First-principles data

formula & space group & case & functional & remark & pair interaction energy E_int (negative values indicate attraction) [eV] \\
\hline
RuSi11Ti6 & P1 & middle pair & MS-PBEl & doubtful: it includes the strain energy of another functional's geometry & -0.545 \\